Compound & System & Functional & Remark & Zr 3d5/2 XPS binding energy referred to the vacuum level of the surface before adsorption and calibrated to a single measured peak [eV] \\
\hline
dried non-crystalline SiO$_2$ with strained, surface-exposed Si and free OH at an areal density of 1.4 nm⁻² & Zr atom (in C9H17N2Zr; bonded to 2 N and 5 C, and to O of the surface) of reacted ZrCp(NMe2)3 (split into C9H17N2Zr (on O) and C2H6N (on Si)), at a coverage of 0.69/nm² & r2SCAN ΔSCF on r2SCAN+rVV10 geometries & its lab check passed, but had no case like this; one small patch, and a learned potential made the glass; the surface is metastable, as it has a lower form; its calibration, in a metal, may not carry over; other products may be lower; less sure for a transition metal in a compound & 186.05 \\
OH-terminated m-ZrO$_2$($\bar{1}$11) (4.5 bridging OH nm⁻²) & surface Zr atom (bonded to 8 O; 1.9 Å below the adsorbate-free surface's top heavy atom) beside intact adsorbed HCOOH, at a coverage of 0.75/nm² & r2SCAN ΔSCF on r2SCAN+rVV10 geometries & its lab check passed, but had no case like this; its calibration, in a metal, may not carry over; at best metastable, as a reacted form is lower; a bond of the surface opens; less sure for a transition metal in a compound & 186.31 \\
hydroxylated α-Al$_2$O$_3$(0001) slab carrying 15.3 bridging OH groups per square nanometer of surface & Zr atom (bonded to 4 I, and to 3 O of the surface) of intact adsorbed ZrI4, at a coverage of 0.73/nm² & r2SCAN ΔSCF on r2SCAN+rVV10 geometries & its lab check passed, but had no case like this; its calibration, in a metal, may not carry over; less sure for a transition metal in a compound & 186.12 \\